crystal; symmetry; system; method; surface energy [J/m²]
K-Au-Sn compound KAu3Sn3; Pmmn; (0 0 1) surface plane, different surface termination; r2SCAN; 0.46